Within rev-vdW-DF2//r2SCAN+rVV10, the reaction O-H* + AlMe3 → O-AlMe2* + CH4 (AlMe3 = trimethylaluminium) at a full inhibitor layer of acetic acid (bound by AcOH + OH* → C2H3O2* + H2O; 3.4 per nm²), less one molecule per cell, on amorphous SiO2 with 4.1×10¹⁴ OH/cm² (1.45 nm² cell) (remark: not checked against measurements; one patch of a glass that a learned potential made; the slab has a lower form) is found to have a TS energy relative to separated reactants of -0.35 eV, a ΔE‡ (from the adsorbed state) of 0.61 eV, a ΔE‡ shift of the TS level by the inhibitor (inhibited − uninhibited, best site on each) of 0.44 eV, an energy change of reaction from isolated reactants to adsorbed products of -2.09 eV and a reaction energy from the separated reactants to the separated products of -1.97 eV.